Computed values

PBEsol (partly with r²SCAN force constants) + T-matrix and Boltzmann transport predicts that interstitial iron in 2H-aluminium nitride (q = +3, 1 unpaired spin, defect density 1e20 cm⁻³, without phonon-carrier scattering) (remark: the same calculation in r2SCAN missed its lab check on dopants that give free carriers; the defect's scattering is probably a little low; leaves out scattering by the defect's spin or reorientation) has a ⟨τ_ph-def⁻¹⟩ at 2 THz (IFC perturbation only) of 0.29 ns⁻¹, a ⟨τ_ph-def⁻¹⟩ at 3 THz (IFC perturbation only) of 1.8 ns⁻¹, a ⟨τ_ph-def⁻¹⟩ at 4 THz (IFC perturbation only) of 7.8 ns⁻¹, a ⟨τ_ph-def⁻¹⟩ at 6 THz (IFC perturbation only) of 110 ns⁻¹, a ⟨τ_ph-def⁻¹⟩ at 8 THz (IFC perturbation only) of 140 ns⁻¹ and a ⟨τ_ph-def⁻¹⟩ at 12 THz (IFC perturbation only) of 220 ns⁻¹.

r²SCAN with semicore states predicts that an In atom (bonded to 6 O at 2.07 to 2.35 Å) in a-In-Zn-O (cation ratio In:Zn = 2:1) (quenched, defect-free, sample ID 6) (remark: such values missed their lab check, which had only other elements; a learned potential made the glass) has a quadrupole coupling constant C_Q of ¹¹⁵In of -187 MHz.

PBEsol gives S on O's site next to a vacancy of O in hexagonal La2O3 in P-3m1 (in the lowest form on its migration path) (remark: not checked against measurements) a lowest eigenvalue of the elastic dipole tensor in charge state +2, with the Fermi level at the VBM (positive for lattice expansion) of 12.9 eV, an intermediate principal value of the force dipole tensor (elastic dipole, positive for dilation of the crystal) in the +2 charge state, E_F at the valence band top of 15.4 eV and a maximum eigenvalue of the elastic dipole tensor P_ij for q = +2 and E_F = E_VBM (positive = expansive) of 16.6 eV.

r2SCAN gives an O vacancy near the interface of HfO2/SiO2 on Si(001) (model 2) (2.0 Å into the amorphous HfO2 from interface 3, the second interface of SiO2 with HfO2, at a site bonded to 3 Hf, Fermi level at the VBM of Si, against O2 molecules) (remark: one site in one model; the defect moves or rebonds away from this site; a lower structure may be missing; not checked against measurements) an E_f (q = +2) of 3.61 eV.

PBEsol predicts that the band of the torsion of NH2 bonded to Mo (mixed with the skeletal bend at Mo bonded to two Cl, N and two O; wag of NH2 bonded to Mo; one mode per cell) at the reacting site after the step O-MoOCl3* + NH3 → O-MoOCl2(NH2)* + HCl (earlier: MoOCl4 binds at O-H and loses Cl as HCl) on SiO₂(101) (α-cristobalite, 4.9 single silanols/nm²) (cell area 1.6 nm²) (remark: not checked against measurements; the product may have lower forms; less sure, as it couples to atoms that were held) has an IR intensity per cell from the dynamic dipole normal to the surface of 27 km/mol.

HSE06 on r²SCAN geometries predicts that an In atom (bonded to 6 O; 2.70 Å from the defect) at an O vacancy with one H 2.2 Å away (charge -1; as H on metal; the missing O was bonded to 4 In; the metals nearest to the vacant site are In at 1.8 Å, In at 2.0 Å, In at 2.4 Å, In at 2.6 Å and In at 3.7 Å) in amorphous In-Ga-Zn oxide (In:Ga:Zn = 3:1:1) (remark: such values missed their lab check, which had only other elements; a learned potential made the glass; it may ionize in a larger cell; metals trap two of the electrons, and in HSE06 such forms are almost never as stable as charge +1) has a quadrupole coupling constant C_Q of ¹¹⁵In of 198 MHz.

r²SCAN + one-dimensional multiphonon theory with HSE06 coupling gives Te on O's site in wurtzite ZnO in P63mc (net spin 0 μB at charge +2 and 1 μB at charge +1) (remark: one vibration describes it poorly; one charge would lose its carrier to a band; from an extrapolated curve; other routes probably dominate; such values missed their lab check badly, and real capture can be far faster) a σ_n(T = 300 K) for direct multiphonon capture of an electron at a defect of charge +2 of 7.6e-16 cm².

ωB97M-V/SMD//B3LYP-D4 predicts that neutral Al–P bond hydrolysis in Al(OH)₂(H₂O)–PH₂ (AlP cluster model) in water (3 extra explicit H2O, pure water, hydrolysis reaction) (remark: this method missed its lab check; includes the metal's uptake of water; the metal may hold too few waters) has a reactant complex (RC) electronic energy relative to infinitely separated reactants of -63.3 kJ mol⁻¹, an electronic energy of the transition state relative to the separated reactants (Al-P breaks and H transfer) of -14.8 kJ/mol and a relative electronic energy of the product complex (separated reactants set to zero) of -123.3 kJ mol⁻¹.

PBEsol on HSE06 geometries gives gold at the silicon position in 4H-carborundum in P6₃mc (4H polytype, charge +1, spin 1, on the hexagonal site of Si, about Cs symmetry, nucleus: Si with 4 C at 1.86 to 1.89 Å, 3.78 Å from the atom with the most spin, mean of 2 alike) (remark: the ground state is unsure) an atomic spin population (Voronoi partitioning) of 0.015 electrons.

PBEsol predicts that S diffusion along the Σ27 (115)[1-10] symmetric tilt grain boundary in fcc Cu (remark: the same calculation in r2SCAN missed its lab check) has an activation enthalpy of diffusion in the [11̄0] direction, including any defect formation enthalpy of 0.91 eV, an activation enthalpy of diffusion in the [552̄] direction, including any defect formation enthalpy of 1.25 eV, a minimum activation energy over directions, referenced to bulk diffusion of -0.70 eV and a ΔQ + E_seg for the direction of lowest activation energy, with ΔQ = Q_gb − Q_bulk of -1.03 eV.

rev-vdW-DF2 predicts that the reaction Rh(CH2CHCH)* → Rh* + CH2CHCH* on Al/Rh-terminated RhAl(110) precovered with 11.9 Al per nm² (1.01 nm² cell) (remark: this method puts whole depositions too far uphill) has a surface reaction energy ΔE, each adsorbate in its own cell of -0.45 eV.

r²SCAN+rVV10//rev-vdW-DF2 gives the reaction Ir(C2H4)2(acac)* → Ir(C2H4)2* + acac* on Ir(111) precovered with 6.2 CH3 per nm² (1.61 nm² cell, acac: acetylacetonate) (remark: the same calculation in rev-vdW-DF2 missed its lab check on clean surfaces' barriers) a reaction barrier measured from the adsorbed reactant of 0.89 eV and an energy of the activated complex relative to the reactant in the gas phase of 0.03 eV.

r²SCAN+rVV10 gives the band of the bend of OH bonded to two Hf (mixed with the antisymmetric Hf-O stretch of O bonded to three Hf; the 3rd highest in wavenumber of 4 such; 2 modes per cell) at the reacting site after the step O-H* + O-HfCl3* → (O)2HfCl2* + HCl (earlier: HfCl4 binds at O-H and loses Cl as HCl; one surface proton had also moved) on hydroxylated m-HfO₂(001) with 7.6 bridging OH/nm² (cell area 1.1 nm²) (remark: not checked against measurements; the product may have lower forms) an IR intensity per cell from the dynamic dipole normal to the surface of 42 km/mol.

ωB97M-V//r²SCAN+rVV10 gives the reaction Ge-H* + Ta(NMe2)5 → Ge-NMe2* + TaH(NMe2)4 (ligand's swap with surface hydrogen) on Ge(100)-(2×1), with one H on each dimer atom (1.28 nm² cell) (remark: not checked against measurements) a pre-reaction adsorption energy, negative when bound of -1.00 eV, an energy of the separated products relative to the separated reactants of 0.43 eV, a ΔE_rxn from the separated reactants to the adsorbed products, prior to desorption of -0.40 eV and a desorption energy of the gas-phase product of 0.83 eV.

ωB97X-D3(BJ) gives the gas-phase ligand-exchange reaction MoH₂(O)Cl₂ + AlH₃ → MoH₃(O)Cl + AlH₂Cl an Al-Cl distance (new bond, second product) of 2.10 Å, a Mayer's bond order for the new aluminum-chlorine bond in the second-listed product of 1.18 and a Hirshfeld atomic charge of Al in the second reaction product of 0.52 e.

PW6B95-D3(BJ)//ωB97X-D3(BJ) predicts that the gas-phase insertion Mo((CH3)3CN)2Cl2 + SiCl2 → Mo((CH3)3CN)2(SiCl3)Cl (remark: the same calculation in ωB97M-V missed its lab check on transition metals' reaction enthalpies) has a Δ_rH(298 K) of -158.7 kJ mol⁻¹.